## outward diffusion of S at the Si-terminated NiSi2(111) surface, 2.0 S atoms/nm², from its most stable site up to 2.58 Å deep to that on the surface
rev-vdW-DF2 + harmonic transition-state theory results
remark: not checked against measurements; a host atom moved far off its site; metastable, as a structure with a displaced host atom lies lower; the saddle leads to a state with a displaced host atom
log₁₀(k/s⁻¹) at 200 °C: 12.1
log₁₀(k/s⁻¹) at 300 °C: 12.3
log₁₀(k/s⁻¹) at 400 °C: 12.4

## first-order saddle point along the gas-phase oxidative-addition pathway from IrH(PF3)3 + NH3 to IrH2(NH2)(PF3)3, singlet PES
ωB97X-D3(BJ) results
breaking N–H bond length: 1.47 Å
Mayer bond order of the breaking N–H bond: 0.28
forming Ir–N bond length: 2.17 Å
Mayer bond order of the forming Ir-N bond: 0.62
forming Ir–H bond length: 1.65 Å
Mayer bond order of the forming Ir-H bond: 0.57

## oxygen interfacial diffusion at the coincidence-lattice interface of Rh(111) against Al-terminated Al2O3(0001) in its α phase, coincidence-site match of 3:1 surface cells, θ = 30°, Al2O3 strain -2.2%, -2.2%
GGA-PBEsol results
remark: the same calculation in r2SCAN missed its lab check; an idealized interface; some host atoms leave their sites in the lowest form; the cell's two interfaces act on each other across the thin layer
Q ∥ [-101] (incl. any defect formation): 0.98 eV
Q ∥ [1-21] (incl. any defect formation): 0.98 eV

## initially bare Ru(10-10), after adsorbing 6.5 N per nm², removal of one surface atom as Ru(g), 0.92 nm² cell
RPBE//r2SCAN+rVV10 results
remark: not checked against measurements; an upper bound; its electronic state is in doubt; r2SCAN+rVV10's magnetism here may be an artefact
E_removal (easiest site found, any ligands from the surface): 6.79 eV

## otherwise H-covered Si(110), band of the Si-H stretch of SiH bonded to Ge and two Si (one mode per cell) beside the reacting site before the step SiH4(g) → SiH3* + H* (at two bonded surface atoms (bare Ge and bare Ge)), 1.3 nm² cell
rev-vdW-DF2 results
remark: not checked against measurements
I_IR per cell (E ⊥ surface): 10 km/mol

## H interstitial close to the Ge(110)/GeO2 interface, within amorphous GeO2, 1.8 Å off interface 2, attached to 1 O in charge state q = +1, to 1 O in charge state q = -1
HISS results
remark: one site in one model; a metastable level in HSE06; the H stays a proton, with its electrons on the stack's own atoms; the same calculation in HSE06 missed its lab check
defect level (0/-1) above E_V of germanium: 0.77 eV

## gallium nitride (GaN), Ca at the Ga position paired with F at the N position, ground-state structure at each charge state q
HSE results
remark: not checked against measurements
hydrostatic strain-induced shift in formation energy for charge state q = -1 at ΔV/V = -1.5%, with E_F at the valence band maximum: 269 meV
change in defect formation energy at -2% biaxial strain in the (001) plane for charge state -1, with the Fermi level at the VBM: 242 meV
ΔE_form (-1% strain, uniaxial stress ∥ [100], q = -1, E_F at VBM, most stable orientation): -30 meV
ΔE_form (+1% strain, uniaxial stress ∥ [100], q = -1, E_F at VBM, most stable orientation): -130 meV

## an O vacancy near the interface of SiO2 on the polar faces of Al0.25Ga0.75N, 2.7 Å into the amorphous SiO2 from interface 2, the N face, (000-1), of Al0.25Ga0.75N against SiO2, at a site bonded to 2 Si, Fermi level at the VBM of Al0.25Ga0.75N, against O2 molecules
HSE results
remark: one site in one model; not checked against measurements
defect formation energy in charge state 0: 5.71 eV

## thermal ALD of RuSi using RuH2(PF3)4 followed by SiH3Cl on Ru/Si-terminated CsCl-type RuSi(110), doses: 10 Pa for 2 s then 100 Pa for 10 s, with 5 s purges
a mean-field microkinetic model on rev-vdW-DF2 (worse than guessing on published processes) results
remark: this model missed its lab check; growth from the precursor alone may be false; saturation is unsure, as dense layers rebuild the surface; unlimited, CVD-like growth from an endless supply of gas, off the film's composition; the precursor alone deposits more if its residues can form a compound; not yet steady
net GPC (Ru, 300 °C): 0.43 atoms/nm²
net GPC (Si, 300 °C): 0.64 atoms/nm²
net GPC (Ru, 400 °C): 0.27 atoms/nm²
net GPC (Si, 400 °C): 0.40 atoms/nm²

## HfO2 on InGa3Zn2O8 (both amorphous), In atom (bonded to 4 O at 2.06 to 2.49 Å and 1 N at 2.17 Å; bonded to the added N; 6.0 Å into the amorphous InGa3Zn2O8 from the other interface) at an O vacancy with added N (charge 0; spin moment 1 μB; 6.4 Å into the amorphous InGa3Zn2O8 from the interface) in a stack
HSE06 ΔSCF results
remark: atoms' shifts narrowly missed their lab check; one small model of the interface; the mean of any spin-split line
In 3d binding energy shift with respect to the same atom without the defect: -0.15 eV

## pristine Cu(111), C atom (bonded to 2 H and 2 C; one of 2 alike) of intact adsorbed (di-sec-butylamino)silane, at a coverage of 1.14/nm²
r2SCAN ΔSCF on r2SCAN+rVV10 geometries results
remark: its lab check passed, but had no case like this
E_B(C 1s) (E_F = 0, calibrated to one experimental line): 284.64 eV

## the reaction Rh(C2H4)2(acac)* → Rh(CH3C(O)CHC(CH2)O)(C2H4)2* + H* on Rh(211) precovered with 11.2 H per nm², 1.78 nm² cell, acac: acetylacetonate
harmonic transition-state theory on RPBE//rev-vdW-DF2 results
remark: may be too fast, as any rise to the separated fragments isn't counted; the reactant is unbound in this method, so this means little
lg(k_fwd/s⁻¹) at 200 °C: 6.1
lg(k_fwd/s⁻¹) at 300 °C: 7.2
lg(k_fwd/s⁻¹) at 400 °C: 8.0

## α-Ga2O3 [R-3c], S on O's site, neutral, 1e20 defects/cm³
PBEsol (partly with r2SCAN force constants) + T-matrix and Boltzmann transport results
remark: the same calculation in r2SCAN missed its lab check
⟨τ_ph-def⁻¹⟩ at 1.5 THz (IFC perturbation only): 1.2 ns⁻¹
⟨τ_ph-def⁻¹⟩ at 2 THz (IFC perturbation only): 4.7 ns⁻¹
⟨τ_ph-def⁻¹⟩ at 3 THz (IFC perturbation only): 90 ns⁻¹
⟨τ_ph-def⁻¹⟩ at 4 THz (IFC perturbation only): 74 ns⁻¹
⟨τ_ph-def⁻¹⟩ at 6 THz (IFC perturbation only): 73 ns⁻¹
⟨τ_ph-def⁻¹⟩ at 8 THz (IFC perturbation only): 120 ns⁻¹

## ordered Hf0.5Zr0.5O2 [#2], interstitial Ag, atomically ordered alloy
r2SCAN with HSE06 band edges results
remark: a further charge may be stable; a lower state may be missing; the carriers may be the host's own
most positive thermodynamically stable charge state: 3 e
lowest thermodynamically stable charge state: -1 e

## carbon (C) [#227], substitutional S atom paired with interstitial C, charge +1, spin 1/2, about C1 symmetry, nucleus: C with 4 C at 1.47 to 1.60 Å, 2.16 Å from the atom with the most spin
DD-PBE0 on HSE06 geometries results
¹³C Fermi contact term a: 67.0 MHz
¹³C anisotropic hyperfine parameter b (A∥ = a + 2b): 5.70 MHz
integrated spin magnetization in the atom's Voronoi volume: 0.044 electrons

## a-InZnO (In:Zn = 1:2), Zn atom (bonded to 4 O; 2.50 Å from the defect) at interstitial H (charge -1; as a hydroxyl; nearest metals Zn at 2.4 Å, Zn at 2.5 Å, Zn at 2.5 Å, Zn at 2.5 Å and In at 3.1 Å)
HSE06 on r2SCAN geometries results
remark: such values missed their lab check; a learned potential made the glass; it may ionize in a larger cell; metals trap two of the electrons, and in HSE06 such forms are almost never as stable as charge +1; includes a lasting rearrangement of the glass
QCC C_Q for Zn-67: 21.2 MHz